Computed values

* Nb₅TiGe₃ (R3, rhombohedral): vdW-DF2 (remark: doubtful: it includes the strain energy of another functional's geometry) enthalpy of formation 0.11 eV atom⁻¹
* In₅GeS₄ (I4/m, tetragonal): PBEsol mean atomic volume 21.8 A^3/atom
* IrTiHf₂O₈ (C2/m, monoclinic), -4.5% (001) biaxial strain: HSE06 net magnetic moment μ 0.08 Bohr magnetons per atom
* Al₆Eu₂CaGe₆ (P3̄1m, trigonal), -3% (0001) biaxial strain: PBEsol net magnetic moment μ 0.92 Bohr magnetons per atom
* Pt₂Mo₂NbSi₆ (Cm, monoclinic): r2SCAN density 8.819 g/cm^3, ⟨dNN⟩ 2.502 Å, length of lattice vector a 8.852 Å, b 3.322 Å, lattice constant c 11.14 Å, β (conventional cell) 104.1 degrees
* Ni₄Re (I4/m, tetragonal): HSE06 (remark: without LO-TO splitting) highest-frequency Γ mode without LO–TO splitting 288 cm-1
* NaIF (I4/mmm, tetragonal): HSE06 density 3.833 g/cm^3, ⟨dNN⟩ 2.340 Å, length of lattice vector a 3.825 Å, lattice constant c 20.00 Å, average first-shell bond length around the I site 2.636 Å
* CrAu3 (I4/mmm): SevenNet-l3i5 (machine-learned potential) mean atomic volume 17.5 A^3/atom
* SnKTe₂ (I4/mcm, tetragonal): optB86b-vdW DOS near EF (about ±0.2 eV) 0.319 states/eV per atom
* ReV₃S₆Se₂ (Imm2, orthorhombic): rVV10 enthalpy of formation -0.84 eV atom⁻¹
* GaSeBr₇ (Pc, monoclinic), uniaxially strained by -1% along [100]: HSE06+D3(BJ) calculated minimum direct energy gap 3.194 eV
* Al₆TiNi₃Pt₂ (Amm2, orthorhombic): rev-vdW-DF2 DOS near EF (about ±0.4 eV) 0.469 states/eV per atom
* rhombohedral perovskite CuLaO₃, uniaxially strained by +1% along [112̄0]: LAK calculated band gap Eg 0.00 eV
* wadsleyite (magnesium orthosilicate) (Imma, orthorhombic): evGW0@r2SCAN calculated minimum direct energy gap 8.126 eV; vs lab value: Mg2SiO4 (forsterite, Pnma): band gap = 8.7 eV (300 K, normal-incidence specular reflectance)
* In3B2As2Sb3 (R3m): PBEsol mean atomic volume 25.4 A^3/atom
* Pd₅V (Cmmm, orthorhombic): MEAM (force field) bulk modulus B 213 GPa